Calculated properties

Compound; Symmetry; System; Functional; Remark; Result
ScCu₂GaO₄; P3̄m1, trigonal; (0001)-plane biaxial strain: +2.25%; PET-OMat-S (machine-learned potential); -; "strain energy E_s 8.280 meV atom⁻¹; half-trace of the in-plane stress tensor (compression negative) 4.627 GPa"
Pb₃Sn₃Se₂Te₄; C2/m, monoclinic; (010)-plane biaxial strain: +3%; DFT-PBEsol; "doubtful: differences from other cells or methods may come from unequal k-meshes, smearings or other settings; without LO-TO splitting"; top zone-centre optical mode 121 cm-1
BaAgZnGa₂; I4̄m2, tetragonal; -; DFT-PBEsol; -; ρλ figure of merit for c-axis transport 13.83 10⁻¹⁶ Ω m²
ordered Hf₀.₅Ti₀.₅Ga; P4/mmm, tetragonal; -; HISS; -; "DOS within ~0.2 eV of E_F 0.423 states/eV per atom; average electron speed at the Fermi level 6.115 10⁵ m/s"
Cs₂SrMnI₂Br₄; I4/mmm, tetragonal; -; DFT-PBEsol; -; enthalpy of formation -1.61 eV atom⁻¹
CuGaSTe; P3̄m1, trigonal; -; r2SCAN+D3(BJ); -; "crystallographic density D_x 5.302 g/cm^3; ⟨d_NN⟩ 2.396 angstrom; cell length a 3.686 angstrom; c lattice constant 15.60 angstrom; Cu-site bond length averaged over the 4 nearest neighbours 2.462 angstrom"
ZnHg₃Se₂STe; Pm, monoclinic; -; DFT-PBEsol; -; enthalpy of formation -0.27 eV atom⁻¹
Mg₆CdO₇; Immm, orthorhombic; -; DFT-PBEsol; without LO-TO splitting; top zone-centre optical mode 646 cm-1
Sc₄GaC₂Sb; P6̄m2, hexagonal; -; MACE-MPA-0 (machine-learned potential); -; enthalpy of formation -0.68 eV atom⁻¹
ordered Ga₀.₄Al₀.₆N; I4/mmm, tetragonal; under +1.2% shear between [110] and [001]; PET-MAD-S 1.6 (machine-learned potential); -; "mean phonon thermal conductivity κ_ph at a temperature of 300 K 17.66 W/(m·K); lattice thermal conductivity perpendicular to the c axis at 300 K 19.41 W/(m·K); isotropic average of the lattice thermal conductivity tensor at 300 K in the absence of isotopic disorder 17.74 W/(m·K)"
MgCdZn₃O₅; Imm2, orthorhombic; -; rSCAN; doubtful: it includes the strain energy of another functional's geometry; enthalpy of formation -1.81 eV atom⁻¹
TiCu₂; P6/mmm, hexagonal; -; DFT-r2SCAN; -; V/N 13.0 Å³/atom
CoCuGa₂; I4̄m2, tetragonal; -; SCAN; -; "DOS within ~0.2 eV of E_F 0.340 states/eV per atom; average electron speed at the Fermi level 5.159 10⁵ m/s"
Ir₅Co₃; P4/mmm, tetragonal; -; DFT-PBEsol; -; lowest optical-branch frequency at the BZ center (negative for an imaginary mode) 69.05 cm-1
double perovskite Sr₂AlNbO₆; -; (110)-plane biaxial strain: +0.5%; DFT-PBEsol; without LO-TO splitting; top zone-centre optical mode 831 cm-1
Ga₂Al₂N₃P; Cmm2, orthorhombic; -; SCAN; -; calculated band gap 0.41 eV